Computed values

Crystal  System  Functional  Remark  Standard deviation over sites of the formation energy (charge +2) [eV]
O vacancy occupied by two H in amorphous InGaZnO4  Fermi level at the conduction band minimum, against ½O2 and ½H2  HISS  a learned potential made the glass; not checked against measurements  0.44